Calculated properties

## Sr2VMoO6 [Pmmm]
r2SCAN+U results
average Bader volume per Sr atom: 15.8 Å^3
average Bader volume per V atom: 7.1 Å^3
average Bader volume per Mo atom: 9.4 Å^3
average Bader volume per O atom: 12.4 Å^3